Computed values

Within DFT-r2SCAN, a Ni2In-type GeMnNi(112̄4) slab (remark: perhaps lowered by a distortion) is found to have a surface energy σ of 1.28 J/m2. The (010) surface of LaO(O2) (Cmcm) was studied in DFT-r2SCAN, where its surface energy σ equals 0.32 J/m2. The (11-22) surface of AlTiMo3N6 (P6322) was studied in DFT-PBEsol, where its surface energy σ equals 2.20 J/m2. Within DFT-r2SCAN, a ScBeCH(101̄0) slab (P6₃mc) is found to have a surface energy σ of 1.16 J/m2. Within DFT-r2SCAN, a Be₃Cr₃Pt₃Ru₄V(001) slab (P4mm) is found to have a surface energy σ of 2.27 J/m2. Within DFT-r2SCAN, a Ni₅Sc(112̄1) slab (P6/mmm) is found to have a surface energy σ of 2.12 J/m2. Within DFT-r2SCAN, the (011) surface plane of PbAl₂O₄ (lead aluminate) (Ama2) is found to have a surface energy σ of 1.22 J/m2. Within DFT-r2SCAN, a GaHf₃SiTa(112̄) slab (C2) is found to have a surface energy σ of 2.32 J/m2. a Fe₄Mn₃Pd(012) slab (Fmmm) was studied in DFT-r2SCAN, where its surface energy σ equals 1.86 J/m2. a Mn₄Nb₃Si₄Zr(112̄) slab (Pm) was studied in DFT-r2SCAN, where its surface energy σ equals 2.17 J/m2. The (121) surface of MgAlVO4 (Imma) was studied in DFT-r2SCAN (remark: may be polar), where its surface energy σ equals 1.72 J/m2. The (0001) surface of CrRu3 (P63/mmc) was studied in DFT-r2SCAN, where its surface energy σ equals 2.45 J/m2. Within DFT-r2SCAN, the (111) surface of Sr2O(O3) (Cm) (remark: perhaps lowered by a distortion) is found to have a surface energy σ of 0.41 J/m2. Within r2SCAN+D4, an ILa₄O₄Sb(100) slab (C2/m) is found to have a surface energy σ of 0.74 J/m2. a SiTi₅(022̄1) slab (R32) was studied in DFT-r2SCAN, where its surface energy σ equals 2.13 J/m2. Within r2SCAN+rVV10, a CrCs₈FN₉O₅(1̄11) slab (P1) (no spin) (remark: perhaps lowered by a distortion) is found to have a surface energy σ of 0.24 J/m2. Within DFT-r2SCAN, a Ga₂Ir₃Mn(101̄2) slab (P3̄m1) is found to have a surface energy σ of 1.88 J/m2. a GeSn₂(312) slab (C2/m) was studied in DFT-r2SCAN, where its surface energy σ equals 0.87 J/m2. Within DFT-r2SCAN, an Al₅CoFe₄(211) slab (P4/m) is found to have a surface energy σ of 2.00 J/m2. a Mg₃MoN₄(213̄0) slab (P6₃mc) was studied in DFT-r2SCAN, where its surface energy σ equals 1.31 J/m2. The (011) surface plane of Na₂BeO₂ (sodium beryllate) (C2/m) was studied in DFT-r2SCAN, where its surface energy σ equals 0.45 J/m2. Within DFT-r2SCAN, the (12-35) surface of Mn2Fe2Co (R-3m) is found to have a surface energy σ of 2.13 J/m2. a Mn₄NbW(101̄0) slab (P6₃mc) was studied in DFT-r2SCAN, where its surface energy σ equals 2.38 J/m2. an O₅RhSr₂(001) slab (Pna2₁) was studied in DFT-r2SCAN, where its surface energy σ equals 0.62 J/m2. Within DFT-r2SCAN, an ordered MgSiAs₀.₅P₁.₅(301̄) slab (C2) is found to have a surface energy σ of 0.86 J/m2. a Co₂Rh(210) slab (Fd3̄m) was studied in DFT-r2SCAN, where its surface energy σ equals 2.52 J/m2. an Ag₂MgO₄Zr(111̄) slab (P2/m) was studied in DFT-r2SCAN, where its surface energy σ equals 0.79 J/m2. a BePSSc(112̄0) slab (P3m1) was studied in r2SCAN+rVV10, where its surface energy σ equals 1.16 J/m2. a BiCoPb₉Pd₁₀Zr₁₀(011) slab (Pmm2) was studied in DFT-r2SCAN, where its surface energy σ equals 1.52 J/m2. The (11-23) surface of HfNbMn3Al (P63mc) was studied in DFT-r2SCAN, where its surface energy σ equals 2.30 J/m2. Within DFT-r2SCAN, the (11-20) surface of LaMoN3 (R3c) is found to have a surface energy σ of 1.22 J/m2. a Co₄Ni(120) slab (I4/m) was studied in DFT-r2SCAN, where its surface energy σ equals 2.60 J/m2.